First-principles data

The calcium-chlorine pair (Ca_Zr–Cl_O) in monoclinic zirconia (P2_1/c) (charge -2, spin 1/2, on the O site with 3 Zr at a mean 2.09 Å, about C1 symmetry, nucleus: Zr with 7 O at 2.06 to 2.29 Å, 5.56 Å from the atom with the most spin) was studied in PBEsol on HSE06 geometries (remark: not checked against measurements), where its quadrupole coupling eQVzz/h of ⁹¹Zr equals -25.1 MHz.

A scandium atom occupying a hafnium lattice site (Sc_Hf) in ordered Hf0.5Zr0.5O2 (Pc) (polar orthorhombic phase, Hf and Zr in alternate (001) planes, charge 0, spin 1/2, about C1 symmetry, nucleus: Zr with 7 O at 2.02 to 2.27 Å, 2.27 Å from the atom with the most spin) was studied in DD-PBE0 on HSE06 geometries (remark: a lower, rearranged state exists), where its quadrupole coupling eQVzz/h of ⁹¹Zr equals -34.5 MHz and its net spin on the atom (in its Voronoi cell) equals -0.010 electrons.

F on O's site next to N on O's site in ZrSiO4 (I41/amd) (charge -1, spin 1/2, about Cs symmetry, nucleus: Zr with 7 O at 2.15 to 2.32 Å and 1 F at 2.26 Å, with the most spin) was studied in DD-PBE0 on HSE06 geometries (remark: not checked against measurements; this charge is never the stable one), where its quadrupole coupling eQVzz/h of ⁹¹Zr equals -49.2 MHz.

Within DD-PBE0 on HSE06 geometries, the zirconium-zirconium pair (Zr_Al–Zr_Al) in wurtzite aluminum nitride (P6_3mc) (charge +1, spin 1/2, about Cs symmetry, nucleus: Zr with 4 N at 2.04 to 2.09 Å, part of the defect and with the most spin, mean of 2 alike) (remark: not checked against measurements) is found to have a quadrupole coupling eQVzz/h of ⁹¹Zr of 35.6 MHz.